Computed values

We ran PET-OMat-S (machine-learned potential) on a neutral Al vacancy (site 3 of 3) in InAl3As4 (P3m1) (32-atom cell, from the pure elements) and found that its formation energy is 3.7 eV.

We ran HSE06 on the (110) Ni$_{4}$Pd$_{4}$Pt surface (I4/mmm) (d$_{slab}$ = 11.3 Å) (remark: doubtful: the cells may be in different spin or electronic states, so their differences needn't come from the stated change) and found that its magnetic moment is 0.6 μB per atom.

When a sheet of BiSb5Se6Te3 (Cm) (2 layers) is calculated with rVV10, the computed smallest direct gap is 0.462 eV.

When the (101) S$_{4}$V$_{5}$ surface (I4/m) (d$_{slab}$ = 5.9 Å) is calculated with HISS, the density of states within about 0.2 eV of the Fermi level is 0.271 states/eV per atom.

We ran WC on the (010) Ge$_{4}$S$_{2}$SeTe surface (P2$_{1}$/m) (d$_{slab}$ = 9.8 Å) and found that its computed band gap is 0.5 eV.

When Ga$_{3}$In$_{2}$P$_{2}$Sb$_{3}$ (Cm) is calculated with HSE06, the computed smallest direct gap is 0.583 eV.

When Se substituting for C in 2H-SiC (P63mc) (1 in 36) is calculated with r²SCAN (remark: doubtful: the moment doesn't fit the electron count, so bands are partly filled on this k-mesh), the net spin moment of the cell is 1.112 μB and the largest spin moment on one atom is 0.035 μB.

We ran PBEsol on Mg3Zn5O8 (Pm) and found that its energy of mixing from ZnO and MgO in the R3m structure is -8.473 meV/atom.

We ran rev-vdW-DF2 on the (11-20) PbSe$_{2}$Sn$_{2}$Te surface (P3m1) (d$_{slab}$ = 8.6 Å) and found that its electron affinity is 3.9 eV.

When the (311) Cr surface (Im-3m) (d$_{slab}$ = 5.5 Å) is calculated with PBEsol, the work function is 4.2 eV. Measurements on Cr (Im-3m) find a work function of 4.6 eV (clean surface).

When the (110) surface of ZnAl3 (P4/mmm) (8.0 Å film) is calculated with WC, the work function is 4.5 eV.

We ran PBEsol on Al$_{2}$SSi (I-42d) and found that its bulk modulus is 69 GPa.

When a neutral As vacancy in AsLa$_{2}$Te (R-3m) (28 atoms per supercell) is calculated with HSE12, the density of states within about 0.4 eV of the Fermi level is 0.348 states/eV per atom.

We ran r²SCAN on the (110) Cu$_{5}$La$_{4}$Y surface (P4/mmm) (d$_{slab}$ = 7.5 Å) and found that its density of states within about 0.2 eV of the Fermi level is 0.875 states/eV per atom.

We ran PBEsol on O substituting for F in RhF3 (Fd-3m) (8.33% O) and found that its net spin moment of the cell is 1 μB and its largest spin moment on one atom is 0.363 μB.

We ran r²SCAN on a neutral Ca-on-Pb antisite (site 2 of 2) in CaPb$_{4}$S$_{5}$ (Immm) (30 atoms per supercell) and found that its mean outward shift of the defect site's first shell of neighbours is -0.087 Å and its largest shift of a host atom is 0.107 Å.

When AsLaP (P2$_{1}$/c) is calculated with r²SCAN, the computed widest gap near the Fermi level is 0.205 eV and the computed gap between filled and empty levels is 0.205 eV.

When the (100) Br$_{2}$Li$_{4}$O surface (I4/mmm) (d$_{slab}$ = 9.7 Å) is calculated with PBEsol, the electron affinity is 1.8 eV.

We ran TM on Ag$_{2}$SnTe$_{3}$ (Fdd2) (remark: doubtful: it includes the strain energy of another functional's geometry) and found that its formation energy is 0.0 eV per atom.

When the (100) surface of cotunnite PbCl2 (Pnma) (7.7 Å film) is calculated with HSE06, the ionization energy is 7.3 eV.

When MoNiSi (Pnma) is calculated with r²SCAN, the lattice constant a is 6.009 Å, the lattice constant b is 3.583 Å, the lattice constant c is 6.997 Å, the density is 8.058 g/cm³, the mean distance to the nearest neighbour is 2.362 Å and the shortest distance between two atoms is 2.264 Å.

When the (10-10) In$_{6}$MgNiSr$_{2}$ surface (P-3m1) (d$_{slab}$ = 12.0 Å) is calculated with BEEF-vdW (remark: doubtful), the density of states within about 0.2 eV of the Fermi level is 0.596 states/eV per atom.

We ran PBEsol on a neutral In-on-Sc antisite in Sc2In3 (P4/m) (30-atom cell) and found that its density of states within about 0.4 eV of the Fermi level is 0.674 states/eV per atom.

We ran MS-B86bl on substitutional As on the S site (next to 2 Sn and 1 Ta) in S$_{4}$Se$_{4}$Sn$_{3}$Ta (P2/m) (sublattice concentration 1/8) (remark: doubtful: it includes the strain energy of another functional's geometry) and found that its substitution energy is 1.2 eV.